First-principles data

wurtzite AlN, magnesium–zinc defect pair (Mg$_{\mathrm{Al}}$–Zn$_{\mathrm{Al}}$), charge -1, spin 1/2, about Cs symmetry, nucleus: Al with 4 N at 1.85 to 1.91 Å, 2.97 Å from the atom with the most spin / DD-PBE0 on HSE06 geometries / e²qQ/h of ²⁷Al -4.23 MHz / Voronoi atomic spin population ρ -0.003 electrons
α-Al2O3 (space group R-3c), Ge on Al's site next to Mg on Al's site, charge -1, spin 1/2, about C3 symmetry, nucleus: Al with 6 O at 1.85 to 2.00 Å, 3.53 Å from the atom with the most spin, mean of 3 alike / r2SCAN on HSE06 geometries (remark: this charge is never the stable one) / e²qQ/h of ²⁷Al -3.57 MHz / Voronoi atomic spin population ρ 0.002 electrons